formula & symmetry & case & functional & Seebeck coefficient at 600 K and a carrier concentration of 1e+18 cm⁻³ [μV/K] & Seebeck coefficient at 600 K and a carrier concentration of 1e+19 cm⁻³ [μV/K] & Seebeck coefficient at 600 K and a carrier concentration of 1e+20 cm⁻³ [μV/K] & Seebeck coefficient at 600 K and a carrier concentration of 1e+21 cm⁻³ [μV/K] \\
\hline
Ba2BiTaO6 & R-3 & electrons & HSE06 with spin–orbit coupling & -621 & -424 & -236 & -95 \\
Sr₆TiO₈ & Fm3̄m & holes in the valence band & r²SCAN with spin–orbit coupling & 804 & 605 & 407 & 212 \\